DFT results

| crystal | space group | theory | remark | formation energy referenced to the P-3m1 phases of Ba3Sc2ZrO9 and Ba3Sc2ZrS9 [meV/atom] |
|---|---|---|---|---|
| Ba3O2S7Sc2Zr | C2/m, No. 12 | PBEsol | doubtful: the cell and its end members may not have kept one structure | -56.31 |